Simulation summary

- rhombohedral LaAlO3 in R-3c, vanadium (V, which isn't a vacancy) on Al's site, net spin 0 μB at charge +2 and 1 μB at charge +1: DD-r2SCAN (remark: such values missed their lab check) relaxation energy (charge +2, from the geometry of charge +1) 0.95 eV, Huang Rhys factor (charge +2, from the geometry of charge +1) 18, effective phonon energy (charge +2, along the +2/+1 configuration coordinate) 46 meV, relaxation energy (charge +1, from the geometry of charge +2) 0.98 eV, Huang Rhys factor (charge +1, from the geometry of charge +2) 18, effective phonon energy (charge +1, along the +2/+1 configuration coordinate) 46 meV
- vacancy-compensated Gd-doped Pca2₁ HfO2, Gd on 6.25% of cation sites and vacancies on 1.56% of O sites, (111) film at +2% biaxial strain, one quasi-random Hf30Gd2O63 cell, uniform polarization reversal with the polar and spacer layers swapping roles: r2SCAN+rVV10 (remark: this method missed its lab check; another path to the same state is lower; real films switch at far lower fields) intrinsic coercive field from the path's steepest slope (forward) 14.7 MV/cm, intrinsic coercive field from the path's steepest slope (backward) 12.7 MV/cm
- monoclinic P21/c HfO2 co-doped with Sr (6.25%) and Mo (6.25%) on the cation sublattice, stress-free, one quasi-random Hf28Sr2Mo2O64 cell: HSE06 on r2SCAN+rVV10 geometries (remark: not checked against measurements) calculated band gap (counting any defect levels) 2.98 eV
- N(CH3)3 on the Al-terminated (110) surface of D0₂₃ ZrAl3: RPBE//rev-vdW-DF2 (remark: the same calculation in rev-vdW-DF2 missed its lab check) adsorption energy (negative if bound) -0.39 eV, formation energy (against CH4(g), NH3(g) and H2(g)) 2.78 eV
- low-cristobalite SiO2(101) (single-silanol coverage: 4.9 nm⁻²), band of the Mo-Cl stretch of Cl bonded to Mo (one mode per cell) at the reacting site before the step O-MoCl3(OH)* + H2O → O-MoCl2(OH)2* + HCl (earlier: MoCl5 binds at O-H and loses Cl as HCl, then H2O replaces the grafted group's Cl with OH, releasing HCl), 1.6 nm² cell: rev-vdW-DF2 (remark: such values missed their lab check in r2SCAN+rVV10; less sure, as it couples to atoms that were held) harmonic wavenumber 401 cm-1
- non-crystalline In–Ga–Zn oxide with [In]:[Ga]:[Zn] = 5:1:3, In atom (with a share of the trapped electrons; neighbours O at 2.16, 2.23, 2.24, 2.25 and 2.52 Å; nearest metal Zn at 2.75 Å; 2.0 Å from the defect) at an O vacancy (charge 0; the missing O was bonded to 3 In and 1 Zn; nearest metals Zn at 1.7 Å, In at 2.0 Å, In at 2.2 Å, In at 2.8 Å and Zn at 3.0 Å): r2SCAN ΔSCF (remark: not checked against measurements; a learned potential made the glass; it may ionize in a larger cell) core-level In 3d binding-energy shift (relative to its element's mean in the defect-free film) -0.57 eV
- bare w-ZnO(10-10), Cl atom (bonded to 2 Zn of the surface) of reacted SiMe3Cl (split into C3H9Si (on O) and Cl (on Zn)), coverage 0.75 per nm²: r2SCAN+rVV10 (remark: other products may be lower) shortest bond length Cl-Zn (to the surface) 2.35 Å, longest bond length Cl-Zn (to the surface) 2.40 Å, height above the adsorbate-free surface's top heavy atom 1.8 Å
- rutile TiO2 in P42/mnm, Ir_Ti defect, charge +1, spin 1, about D2h symmetry, nucleus: Ti with 6 O at 1.88 to 2.05 Å, 3.61 Å from the atom with the most spin, mean of 4 alike: HSE06 (remark: not checked against measurements) quadrupole coupling eQVzz/h of ⁴⁷Ti -19.0 MHz, field-gradient asymmetry η 0.13
- HfO2 in Pca21, N on O's site, on the O site with 3 Hf neighbours at a mean 2.10 Å, net spin 1 μB at charge +2 and 0 μB at charge +1, in a metastable form at charge +2: HSE06 (remark: such values missed their lab check) relaxation energy (charge +2, from the geometry of charge +1) 1.36 eV, Huang Rhys factor (charge +2, from the geometry of charge +1) 38, effective phonon energy (charge +2, along the +2/+1 configuration coordinate) 31 meV, relaxation energy (charge +1, from the geometry of charge +2) 1.43 eV, Huang Rhys factor (charge +1, from the geometry of charge +2) 39, effective phonon energy (charge +1, along the +2/+1 configuration coordinate) 32 meV
- reaction AlH2(hfac)* → AlH2* + hfac* on Al/Cu-terminated θ-CuAl2(101), hfac: hexafluoroacetylacetonate: r2SCAN+rVV10//rev-vdW-DF2 (remark: the same calculation in rev-vdW-DF2 missed its lab check; the saddle has no imaginary mode on a rigid slab; the surface itself rearranges; the barrier may be too low, as DFT didn't follow the whole path; DFT didn't follow the whole path) activation barrier from the adsorbed reactant 1.56 eV, energy of the transition state relative to the gas-phase reactant -0.83 eV
- β-Si3N4 in P63/m, C on Si's site, net spin 0 μB at charge 0 and 1 μB at charge -1: HISS (remark: one charge is never the lowest (negative U); the carrier changes its orbital on the way; such barriers missed their lab check, and real ones can be far lower) Marcus capture barrier (electron capture at charge 0) 0.00 eV, Marcus capture barrier (hole capture at charge -1) 1.01 eV
- a-Al2O3/a-SiO2 stack, Al atom (bonded to 1 H at 1.61 Å and 3 O at 1.72 to 1.83 Å; bonded to the added H; 2.4 Å into the amorphous Al2O3 from the interface) at an O vacancy with added 2 H (charge 0; 0.8 Å into the amorphous Al2O3 from the interface) in a stack: HSE06 ΔSCF (remark: atoms' shifts narrowly missed their lab check; one small model of the interface; the frozen core made Al's shifts 12% off in test molecules) core-level Al 2p binding-energy shift (relative to the same atom without the defect) 0.53 eV
- aqueous hydrolysis of the silicon model compound SiF3-Si(OH)3 at the Si-Si bond, 3 further explicit waters, in pure water, associative path: ωB97M-V/C-PCM//B3LYP-D4 (remark: this method missed its lab check; the change with temperature is unreliable) log10 of the Eyring rate per bond in s⁻¹ (80 °C, in pure water) -2.3, log10 of the Eyring rate per bond in s⁻¹ (160 °C, in pure water) -1.2
- amorphous In-Zn oxide (In:Zn = 1:5), O atom (bonded to 1 In and 3 Zn; 2.95 Å from the defect) at an O vacancy holding two H (charge +2; as one H on metal and a hydroxyl; the missing O was bonded to 4 Zn; nearest metals Zn at 1.9 Å, Zn at 2.0 Å, Zn at 2.2 Å, Zn at 2.4 Å and Zn at 2.7 Å): HSE06 on r2SCAN geometries (remark: such values missed their lab check; a learned potential made the glass) quadrupole coupling C_Q of ¹⁷O 3.06 MHz
- intermediate minimum on the potential energy surface for the gas-phase ligand exchange CoCl2 + AlI3 → CoClI + AlClI2, quartet, with both the old and the new bonds: PW6B95-D3(BJ)//ωB97X-D3(BJ) (remark: not checked against measurements) enthalpy at 298 K relative to the separated reactants -173.9 kJ/mol
- polar orthorhombic (Pca21) HfO2 with Y on 6.25% of the cation sites and Nb on 6.25% of the cation sites, clamped to the polar phase's (001) plane at -2% biaxial strain, in its own lowest orientation, one quasi-random Hf28Y2Nb2O64 cell: r2SCAN (remark: not checked against measurements) shortest edge of the pseudocubic cell 4.942 Å, middle edge of the pseudocubic cell 5.152 Å, longest edge of the pseudocubic cell 5.274 Å
- O vacancy at the 180° domain boundary on the (010) plane in polar Pca2₁ ZrO2, with the tetragonal pattern kept and the polar layers in register, charge 0, defect at (0.25, 0.25, 0.25) of the non-polar parent's cell, 4-fold O site, one defect per 54 Å² of wall, wall moving with oxygen staying in its cation tetrahedron: r2SCAN+rVV10 (remark: not checked against measurements) barrier for the wall to step through the defect (easier direction) 0.127 eV, barrier for the wall to step through the defect (harder direction) 0.127 eV, highest overall climb for the wall to pass the defect (easier direction) 0.165 eV, highest overall climb for the wall to pass the defect (harder direction) 0.167 eV, barrier for the same area of wall without the defect 0.096 eV
- amorphous SiO2 with an orthorhombic Hf0.5Zr0.5O2(100) overlayer, O vacancy with 2 Al in place of Hf and Zr beside it (charge 0; 1.1 Å into the orthorhombic Hf0.5Zr0.5O2 from the interface; nearest its centre are O at 1.7 Å, Al at 2.1 Å and O at 2.1 Å) in a stack: PBEsol on HSE06 geometries (remark: atoms' shifts narrowly missed their lab check; one small model of the interface; the alloy is an ordered stand-in) initial-state O 1s binding-energy shift caused by the defect (one atom 1.7 Å from the defect's centre) -0.20 eV, initial-state O 1s binding-energy shift caused by the defect (one atom 2.1 Å from the defect's centre) -0.18 eV, initial-state O 1s binding-energy shift caused by the defect (one atom 2.5 Å from the defect's centre) -0.11 eV, initial-state O 1s binding-energy shift caused by the defect (one atom 2.6 Å from the defect's centre) -0.30 eV, initial-state O 1s binding-energy shift caused by the defect (one atom 2.7 Å from the defect's centre) -0.06 eV, initial-state O 1s binding-energy shift caused by the defect (one atom 3.1 Å from the defect's centre) -0.18 eV
- 2H-MoS2 in P63/mmc, (H_i + Ta_Mo) complex, 2H polytype, at the measured lattice, charge 0, C2v symmetry, local vibrational mode: the 3rd highest of 4: r2SCAN share of the mode's kinetic energy (on the defect's H) 0.96, angle of the motion from the c axis (for the defect's H) 0 degrees
- hexagonal La2O3 in P-3m1, Ge_La defect, charge 0, spin 1/2, about C3v symmetry, nucleus: La with 7 O at 2.35 to 2.67 Å, 3.48 Å from the atom with the most spin, mean of 3 alike: DD-PBE0 on HSE06 geometries (remark: this charge is never the stable one) net spin on the atom (in its Voronoi cell) 0.005 electrons
- V2AlC in P63/mmc, MAX-phase structure, in shear on (10-10) along [-12-10], other stresses relaxed: r2SCAN true shear stress (at 1.4% shear strain) 1.85 GPa, true shear stress (at 3.5% shear strain) 4.52 GPa, true shear stress (at 7% shear strain) 8.86 GPa, true shear stress (at 10.5% shear strain) 13.3 GPa, true shear stress (at 14% shear strain) 17.5 GPa, true shear stress (at 17.5% shear strain) 21.0 GPa
- H2_ad on the mixed Co–Si termination of CoSi(100) already covered by Si adatoms at an areal density of 13.7 nm⁻², 1.17 nm² cell: optB88-vdW//rev-vdW-DF2 (remark: the same calculation in rev-vdW-DF2 missed its lab check on clean surfaces) adsorption energy (negative if bound) -0.08 eV
- B on Si's site with added H near the interface of pseudomorphic Si0.75Ge0.25 on Si(001), 0.7 Å into the Si from interface 1: HSE06 (remark: one site in one model; a metastable level; the passivant doesn't stay bonded at the defect; this method missed its lab check) transition level above valence band of Si0.75Ge0.25 (-1/-2) 0.45 eV
- Si–O bond breaking mediated by two HF in the SiO2 model compound Si(OSiH3)2(OH)-OH in water, 3 further explicit waters, etchant at 1 mol/L, its parts already together, associative path: PBE0-D3(BJ)/SMD//B3LYP-D4 (remark: this method missed its lab check; the change with temperature is unreliable) log10 of the Eyring rate per bond in s⁻¹ (80 °C, 1 mol/L of preassociated etchant) 1.4